First-principles data

1. SrBi2O6 in P-31m, (0001) surface: HSE06, with the vacuum from r²SCAN+rVV10 ionisation energy by HSE06 6.58 eV, electron affinity by HSE06 at the most stable face 3.77 eV
2. Cu₆ZnSn in P6̄m2: PBEsol volume 12.8 Å³ per atom